Computed values

According to SevenNet-l3i5+D3(BJ) (machine-learned potential), nevskite (BiSe) (-0.75% uniaxial deformation along [1$\bar{1}$00]) has an E(ε) − E(0) of 0.154 meV atom⁻¹ and a σ (uniaxial, tension positive) of -0.223 GPa.
At the optPBE-vdW level, LiAgGe$_2$ (space group P$\bar{6}$m2) (remark: without LO-TO splitting) shows a highest phonon wavenumber at q = 0 (without LO–TO splitting) of 373 1/cm.
According to DFT-r2SCAN, TaCoSi (space group R-3m) (remark: doubtful: the gap is so narrow that the bands may be inverted) has an electron effective mass of 2.48 m0.
According to vdW-DF-cx, Cr2GaC MAX phase (space group P63/mmc) (+3% uniaxial strain along [0001]) has a near-Fermi-level density of states (DOS, window half-width ≈ 0.2 eV) of 0.832 states/eV per atom.
According to DFT-PBEsol, ordered Mg$_{0.25}$Hg$_{0.5}$Zn$_{0.25}$Te (space group R3m) (ordered R3m structure with 20% unlike-atom pairs) has a V/N of 32.6 Å3/atom.
According to DFT-r2SCAN, AgAu$_3$Sn (space group C2/c) has a near-Fermi-level density of states (DOS, window half-width ≈ 0.2 eV) of 0.283 states/eV per atom.
At the DFT-r2SCAN level, BeMg2Te3 (space group Cmc21) shows a mass density of 4.108 g/cm³, a nearest-neighbor distance averaged over all atoms of 2.577 angstrom, a cell parameter a of 13.17 angstrom, a b lattice parameter of 7.600 angstrom, a c-axis lattice parameter of 7.112 angstrom and an average distance from the Mg site to its 4 nearest neighbors of 2.796 angstrom.
According to DFT-PBEsol, rhombohedral Au1 Lu1 Te2 (space group R-3m) (remark: without LO-TO splitting) has a highest phonon wavenumber at q = 0 (without LO–TO splitting) of 128 1/cm.
At the DFT-r2SCAN level, Ag$_6$SbPSe$_6$ (space group R3) shows a V/N of 24.4 Å3/atom.
At the DFT-r2SCAN level, W$_4$Ir$_2$PtAg (space group Pmm2) ((001) in-plane biaxial strain of +0.5%) shows a near-Fermi-level density of states (DOS, window half-width ≈ 0.2 eV) of 0.498 states/eV per atom, an E(ε) − E(0) of 1.444 meV atom⁻¹ and a mean in-plane stress (negative in compression) of 3.095 GPa.
At the DFT-PBEsol level, BaAg2SiSe2Te2 (space group Fmm2) shows a calculated smallest direct gap of 0.371 eV.
According to DFT-PBEsol, ordered Hf$_{0.5}$Zr$_{0.5}$CuGa (space group P$\bar{6}$m2) has a calculated band-gap energy of 0.00 eV.
According to DFT-PBEsol, Ge$_3$SeTe$_2$ (space group Pmmn) (ε = +2.4% along [100], all other strain components zero) has an E(ε) − E(0) of 4.497 meV atom⁻¹ and a σ (uniaxial, tension positive) of 2.567 GPa.
At the rev-vdW-DF2+SOC level, CoNiCl$_6$ (space group P$\bar{3}$1m) (remark: doubtful: the average over energy may be far from the value at the Fermi level itself, and can even change the other way) shows a near-Fermi-level density of states (DOS, window half-width ≈ 0.2 eV) of 0.489 states/eV per atom.
According to r²SCAN+SOC, NpH2 (space group Fm-3m) (+0.8% biaxial strain in the (001) plane) (remark: not the ground state) has a net magnetization of 1.12 μB/atom.
According to DFT-PBEsol, La3Ru2Al3 (space group C2/m) has an E$_{form}$ of -0.40 eV atom⁻¹.
At the DFT-r2SCAN level, Cu3Se2 (space group R32) (on the lattice of Pd3Se2) shows a compression modulus of 39 GPa.
According to DFT-HSE06, Cd$_2$Ge$_3$O$_8$ (space group C2/m) has a calculated smallest direct gap of 3.630 eV.
At the DFT-r2SCAN level, V$_2$FeNi$_3$ (space group P4/mmm) shows an E$_{form}$ of -0.15 eV atom⁻¹.
At the HSE12 level, PbSi$_7$C$_3$Ge$_5$ (space group R3m) shows a V/N of 17.9 Å3/atom.
At the DFT-r2SCAN level, Fr$_2$PdF$_5$ (space group P4/mmm) shows a V/N of 23.2 Å3/atom.
At the SCAN level, WN (space group P6$_3$mc) ((0001) in-plane biaxial strain of +1.6%) shows a near-Fermi-level density of states (DOS, window half-width ≈ 0.4 eV) of 0.345 states/eV per atom.
According to HSE06+D3(BJ), MgY2Te4 (space group R-3m) has a calculated smallest direct gap of 2.578 eV.
At the DFT-HSE06 level, Cs3K2AgSb2 (space group R-3m) (-3.6% biaxial strain in the (10-10) plane, other dimensions held) shows a calculated band-gap energy of 1.83 eV.
At the DFT-PBEsol level, LaNi2O4 (space group I41/a) shows a frequency of the lowest Γ-point optical mode (negative values denote imaginary frequencies) of 122.1 1/cm.
At the SevenNet-0 (machine-learned potential) level, Ru$_9$Al (space group P$\bar{6}$m2) shows a C$_{44}$ of 24.68 GPa, a VRH Poisson's ratio of 0.445, a longitudinal sound velocity v$_l$ (polycrystalline) of 5.271 km s⁻¹, a polycrystalline transverse sound velocity of 1.662 km s⁻¹ and an elastic-constant Debye temperature T$_D$ of 233.7 K.
At the DFT-PBEsol level, orthorhombic SnHgCu2SSe3 (space group Amm2, #38) shows a reflectivity at 589 nm of 30.70 %, a refractive index n (λ = 589 nm) of 2.990, an imaginary refractive index (589 nm) of 1.156, a refractive index n (λ = 193 nm) of 1.726 and an imaginary refractive index (193 nm) of 1.978.
According to TASK, CsTaSb2O8 (space group C2/m) has a median photon energy of the optical transitions of 9.428 eV.
According to HSE06+D3, C$_{16}$H$_{28}$CuN$_2$O$_2$ (space group C2/c) ((100) in-plane biaxial strain of -2.25%) has a cell parameter a of 11.21 angstrom, a b lattice parameter of 9.538 angstrom, a c-axis lattice parameter of 15.67 angstrom, a mass density of 1.371 g/cm³, a nearest-neighbor distance averaged over all atoms of 1.140 angstrom and a minimum first-shell distance around C of 1.079 angstrom.
According to r²SCAN+D3(BJ)-ATM, TiNb$_{15}$ (space group Pm$\bar{3}$m) has a V/N of 17.8 Å3/atom.
At the DFT-r2SCAN level, Ta3Co4Al (space group P4/mmm) shows a V/N of 13.3 Å3/atom.
At the DFT-r2SCAN level, Sc$_3$SnO$_2$ (space group P6$_3$/mmc) (sheared by +1.5% between the [0001] and [1$\bar{1}$00] axes) shows a nearest-neighbor distance averaged over all atoms of 2.361 angstrom, a minimum first-shell distance around Sn of 2.985 angstrom and a maximum first-shell bond length around tin of 3.219 angstrom.